At the r2SCAN+rVV10//rev-vdW-DF2 level, HCOO on MeCp-covered Ir(211) (MeCp coverage 1.6 nm⁻²) (slab area 1.82 × 10⁻¹⁴ cm² per cell) (remark: the same calculation in rev-vdW-DF2 missed its lab check on clean surfaces) shows a formation energy taking H2O(g), CH4(g) and H2(g) as reference states of 0.45 eV.